Computed values

compound  symmetry  method  permittivity at 633 nm (ε1)  permittivity at 633 nm (ε2)
ordered LaPd3As0.5P0.5  Pmmn  r²SCAN  -0.32  15
BaAg2Sb2  P4/nmm  r2SCAN+rVV10  11  9.3
Sr2CaSnO  P4/mmm  r2SCAN+rVV10  8.7  8.4
La2Ir7Al12  P-6  r²SCAN  5.8  18
Zn7In  Fm-3m  r²SCAN  -31  3.9
AgZn4Al  C2/c  r²SCAN  -18  40
Mg8IrCu2  C2/m  r²SCAN  -11  16
Ba2Ir3Al9  Cmcm  r²SCAN  10  18
Sc2HfIr5B2  P4/mbm  r²SCAN  11  19
La2Rh2Sn  Immm  r²SCAN  4.7  19
YMg3Cu3  P63/m  r²SCAN  -16  17
Pd2Te  Pnma  r²SCAN  -4.8  13
Ti3Co2In3  P-62m  r²SCAN  -0.61  26
MgZn12  I4/mmm  r²SCAN  -32  31
Y6Sb5Se  C2/m  r2SCAN+rVV10  10  11
HoSb  Fm-3m  r2SCAN+rVV10  8.2  12
Ti4GaC2  Cmcm  r²SCAN  7.3  17
Ba2MgPd2Al  Ibam  r2SCAN+rVV10  -8.3  12
Zr4C2SbSe  P-6m2  r²SCAN  -0.56  16
V6WCo  Pm-3  r²SCAN  -9.2  33
CaY2Sn9  P4/mmm  r²SCAN  -24  24
Sc4RhPd2Zn  R-3m  r²SCAN  -3.4  7.5
Sr2CaPt4Ga3  P-4m2  r²SCAN  -4.7  9.3
ordered CaNiGe0.5Si0.5  P4mm  r²SCAN  1.4  15